crystal & symmetry & case & theory & remark & result \\
\hline
low quartz (SiO2) & - & defect pair of Sn incorporated on the Si sublattice and the O self-interstitial (Sn_Si–O_i), charge +2, spin 1, about C1 symmetry, nucleus: O with 2 Si at 1.57 to 1.65 Å, 3.43 Å from the atom with the most spin & r2SCAN on HSE06 geometries & - & ¹⁷O quadrupole coupling constant -4.76 MHz; atomic spin population (Voronoi partitioning) 0.020 electrons \\
reaction [Sb(OH)3] + C2H2O4 ⇌ [Sb(C2O4)(OH)(H2O)] + H2O in aqueous solution & - & ligand, in any protonation state: oxalate & r2SCAN-D4/SMD//B3LYP-D4 with 12 explicit outer waters & not checked against measurements, and ωB97M-V/SMD's mean absolute error on binding constants is 1.8 log units & base-10 logarithm of the equilibrium constant at 25 °C 5.5 \\
three-Ga-backed As dangling-bond trap near the HfO2-on-GaAs(110) interface & - & 0.9 Å into the GaAs from interface 1, the upper (110) face of GaAs against HfO2, Fermi level at the VBM of GaAs, against H2 molecules & HSE & one site in one model; not checked against measurements & formation energy of the defect in charge state -1 relative to the same site passivated by hydrogen 0.13 eV \\
gas-phase dissociative electron attachment e⁻ + ZnEt(NH2) → Zn(NH2) + C2H5⁻ & - & - & CCSD(T)//ωB97X-D3(BJ) & not checked against measurements & thermochemical reaction threshold ΔE(0 K) 3.36 eV \\
gaseous Cr(CO)5(N2) & - & - & PBE0-D3(BJ) & - & shortest Cr-C bond in the coordination sphere of the central atom 1.859 angstrom; longest Cr-C bond length, centre to ligand 1.895 angstrom; d(Cr-N), centre to ligand 1.973 angstrom; partial charge on the central Cr from IAO population analysis 0.33 e; Bader charge of the central Cr atom 1.19 e \\
gaseous Zr(SiH3)4 & - & - & PBE0-D3(BJ) & - & μ 0.05 D; HOMO energy, E_HOMO -7.31 eV; theoretical E_LUMO − E_HOMO 4.09 eV; zero-point vibrational energy (ZPVE) 241.5 kJ/mol; S°(298 K) 521 J/(mol K); harmonic wavenumber of the strongest infrared band 808 cm^-1 \\
Si & - & Y on a lattice site (Y_Si), M_tot = 0 μ_B at q = +1, M_tot = 1 μ_B at q = 0 & HSE06 + one-dimensional multiphonon theory & such values missed their lab check badly, and real capture can be far faster & hole-capture cross section of the 0 charge state at 300 K, direct multiphonon process 3.8e-15 cm²; hole-capture cross section of the 0 charge state at 150 K, direct multiphonon process 7.3e-15 cm²; hole-capture cross section of the 0 charge state at 450 K, direct multiphonon process 2.6e-15 cm²; hole capture coefficient Cp at 300 K by direct multiphonon capture, initial charge state 0 6e-08 cm³/s; activation energy of the hole capture cross section near 300 K for charge state 0 -0.02 eV \\
bare W(110) & - & N atom (in C2H6N; bonded to 2 C, and to 2 W of the surface) of the adsorbed product of the step SiMe3* → SiMe2* + Me* (earlier: SiMe3(NMe2) dissociates at its bond to NMe2), coverage 0.88 per nm² & r2SCAN ΔSCF on r2SCAN+rVV10 geometries & not checked against measurements; the product may have lower forms & N 1s binding energy plus the adsorbate-free surface's work function, minus the 1s binding energy of N bonded to 2 C and one Si in gas-phase Me3SiNMe2 -0.21 eV; initial-state contribution to the N 1s core-level shift relative to N bonded to 2 C and Si in gas-phase SiMe3(NMe2), with the work function of the adsorbate-free surface added 2.70 eV; ΔBE_final(N 1s) (screening term, vs N bonded to 2 C and Si in gas-phase Me3SiNMe2, adsorbate-free surface WF added) -2.91 eV \\
clean Mo(110) vs. amorphous HfO2 with 6.7 OH/nm² & - & initial uptake of MoO2Cl2 after the inhibitor acetylacetone (enol) (100 Pa; a full layer wherever it stays), precursor pressure at the surface 10 Pa & transition-state theory on r2SCAN+rVV10 (no better than guessing on published processes) & this method missed its lab check on sticking probabilities; first steps on ideal surfaces, not a film's selectivity; one patch of a glass that a learned potential made; this approach missed its lab check on selectivity; uptake on HfO2 is rough; uptake on Mo(110) is rough & lg of the substrate-to-substrate uptake rate ratio, Mo(110) divided by HfO2, T = 250 °C 5.5; lg of the substrate-to-substrate uptake rate ratio, Mo(110) divided by HfO2, T = 400 °C 4.0 \\
amorphous indium zinc oxide with an atomic In:Zn ratio of 1:5 & - & In atom (bonded to 5 O; 2.68 Å from the defect) at interstitial H (charge -1; as H on metal; nearest metals Zn at 1.7 Å, Zn at 1.7 Å, In at 2.7 Å, In at 3.0 Å and Zn at 3.0 Å) & HSE06 on r2SCAN geometries & such values missed their lab check, which had only other elements; a learned potential made the glass; usually not the lowest form at this charge & ¹¹⁵In nuclear quadrupole coupling constant (C_Q) 307 MHz \\
HfZrO4 & Pc & Ga on Hf's site next to a vacancy of O, an ordered alloy, in its lowest form at each charge & HSE & not checked against measurements & double donor level (2+/+) above Ev 0.52 eV; shift per unit pressure of the (+2/+1) defect level measured from the valence band edge, ET − EV -4 meV/GPa; pressure dependence of the (+2/+1) level depth below EC, d(EC − ET)/dP 15 meV/GPa \\
slab model of the orthorhombic Pca21 ZrO2 (101) surface (free-standing, 8 cation layers) & - & P along c, 1 F⁻ added to the P+ surface and 1 H⁺ to the P− surface per 37 Å² & one-shot HSE06 on r2SCAN+rVV10 orbitals and geometries & not checked against measurements & surface energy (mean of both faces, relative to the crystal and free HF at 0 K) 1.04 J m-2; total energy referenced to the bulk monoclinic (P21/c) crystal and isolated HF molecules at T = 0 K 364.0 meV per cation; bulk energy difference ΔE, parent phase minus monoclinic (P21/c) phase 62.4 meV per cation; adsorption energy ΔE_ads of HF on the bare slab, normalized per pair of surface charges added (negative if stabilizing) -3.413 eV \\
ZrO2 (polar orthorhombic, No. 29) doped with Gd on 3.12% of cation sites and F on 1.56% of anion sites & - & fully relaxed Zr31GdO63F supercell, one special quasi-random structure & HSE & not checked against measurements; 4f levels left out & theoretical band gap (counting any defect levels) 5.58 eV \\
gas-phase abstraction TaH3Cp2 + H → TaH2Cp2 + H2 & - & - & r2SCAN-D4//ωB97X-D3(BJ) & the same calculation in ωB97M-V missed its lab check on activation energies; strong spin-orbit coupling is left out & Δ‡H at 298 K (doublet PES, referenced to separated reactants) -14.5 kJ/mol \\
e + BiOCl → Cl + BiO+ + 2e (dissociative ionization, gas phase) & - & - & PBE0-D3(BJ)//ωB97X-D3(BJ) & not checked against measurements & thermochemical reaction threshold ΔE(0 K) 11.19 eV \\
amorphous indium gallium zinc oxide with an atomic ratio of In:Ga:Zn = 2:3:1 & - & O atom (bonded to 3 Ga; 2.83 Å from the defect) at an O vacancy holding one H (charge -1; as H on metal; the missing O was bonded to 1 In, 2 Ga and 1 Zn; nearest metals Zn at 1.5 Å, Ga at 1.8 Å, Ga at 2.1 Å, Zn at 2.6 Å and In at 3.6 Å) & LAK on r2SCAN geometries & such values missed their lab check; a learned potential made the glass; metals trap two of the electrons, and in HSE06 such forms are almost never as stable as charge +1 & ¹⁷O QCC (C_Q) 4.78 MHz \\